Simulation summary

formula & symmetry & case & theory & remark & result \\
\hline
LaNiAl4Ge2 & R-3m & neutral Ge vacancy, 32-atom cell & PBEsol & - & electronic density of states near the Fermi level (within about 0.4 eV) 0.305 states/eV per atom \\
BaAgSn & P4/nmm & - & TPSS & - & electronic density of states near the Fermi level (within about 0.4 eV) 0.658 states/eV per atom \\
PdPtGe & I-4m2, #119 & substitutional Co impurity at the Pt site (Co_Pt), x_Co = 25% & LDA & - & electronic density of states near the Fermi level (within about 0.4 eV) 0.392 states/eV per atom \\
PdZn7 & Fm-3m, #225 & substitutional Co impurity at the Pd site (Co_Pd), 1-in-4 replacement & HSE06 & doubtful & electronic density of states near the Fermi level (within about 0.4 eV) 0.187 states/eV per atom \\
RuCuO4 & P21/c & - & r2SCAN & - & electronic density of states near the Fermi level (within about 0.4 eV) 0.613 states/eV per atom \\
PtPd3Bi8 & R-3, #148 & - & r2SCAN & - & electronic density of states near the Fermi level (within about 0.4 eV) 0.419 states/eV per atom \\
HfGe & Fm-3m, #225 & neutral O interstitial (O_i), 32-atom supercell & LDA & - & electronic density of states near the Fermi level (within about 0.4 eV) 0.286 states/eV per atom \\
La2Zn4Al3Si & C222 & Ga substituting for Zn (site 2 of 3), 1 in 12 & vdW-DF2 & - & electronic density of states near the Fermi level (within about 0.4 eV) 0.289 states/eV per atom \\
V2Ir3Pt3 & P-6m2, #187 & substitutional Mo impurity at the vanadium site (Mo_V) (site 2 of 2), 1-in-6 replacement & PBEsol & - & electronic density of states near the Fermi level (within about 0.4 eV) 0.894 states/eV per atom \\
Mn3Si & Fm-3m & Au substituting for Si, 1 in 8 & PBEsol & doubtful & electronic density of states near the Fermi level (within about 0.4 eV) 0.990 states/eV per atom; spin polarisation in the vicinity of the Fermi level 66.13 %; total spin moment per cell 5.887 Bohr magnetons; maximum spin magnetic moment on a single atom 2.346 Bohr magnetons \\
GeSi8C & Imm2, #44 & substitutional P impurity at the Si site (P_Si) (site 5 of 8), 1-in-40 replacement & r²SCAN+SOC & - & electronic density of states near the Fermi level (within about 0.4 eV) 0.126 states/eV per atom \\
La3YAg4O4 & I4mm, #107 & - & r²SCAN-L & - & electronic density of states near the Fermi level (within about 0.4 eV) 0.223 states/eV per atom \\
YNb2Pd9 & P4/mmm, #123 & neutral Nb antisite on the Pd site (Nb_Pd) (site 3 of 4), 24-atom supercell & HISS & - & electronic density of states near the Fermi level (within about 0.4 eV) 0.286 states/eV per atom \\
Pt2NiCu9 & Cmmm, #65 & - & PBEsol & - & electronic density of states near the Fermi level (within about 0.4 eV) 0.602 states/eV per atom \\
Pd3TlH & Pm-3m & Ge substituting for Tl, 1 in 7 & r2SCAN & doubtful: the average over energy may be far from the value at the Fermi level itself, and can even change the other way & electronic density of states near the Fermi level (within about 0.4 eV) 0.135 states/eV per atom \\
AlB3N3As & Pm & neutral N vacancy (site 1 of 3), 32-atom cell & r²SCAN+rVV10 & - & electronic density of states near the Fermi level (within about 0.4 eV) 0.116 states/eV per atom \\